Simulation summary

* La6N5 (P-3m1): r2SCAN+rVV10 formation energy per atom -1.47 eV per atom
* Zr3TiO8 (I-42m): r2SCANh calculated electronic band gap 4.85 eV